Computed values

Al(EtCp) adsorbed on Al/Co-terminated CoAl(110) | rev-vdW-DF2 | minimum adsorbate–surface Al–Co distance 2.38 Å | shortest Al-Al bond length at the adsorbate/surface interface 2.79 Å | largest C-C bond length inside the adsorbate 1.53 Å | maximum Al–C bond distance in the adsorbate 2.29 Å